{"formula": "hexagonal WRuB4", "sg": "P-6m2, No. 187", "xc": "PET-MAD-S 1.6 (machine-learned potential)", "remark": "without LO-TO splitting", "highest zone-center phonon [cm⁻¹]": 760}
{"formula": "(010)-oriented monoclinic V3Se4 surface", "sg": "C2/m, No. 12", "case": "5.0 Å thick", "xc": "r²SCAN", "remark": "not the ground state; doubtful", "work function [eV]": 5.17}
{"formula": "orthorhombic Co3PdFe", "sg": "Cmcm, No. 63", "xc": "HSE06", "magnetic moment [μB per atom]": 1.84}
{"formula": "hexagonal ZrIrSn", "sg": "P-62c, No. 190", "case": "platinum on the iridium site (Pt_Ir) (10-fold site), 1 out of 12", "xc": "r²SCAN", "substitution energy [eV]": -0.52}